DFT results

tetragonal InAlP2 (space group P-4m2), Er-on-Al substitution
functional: HSE06
only thermodynamically stable charge state: 0.00 e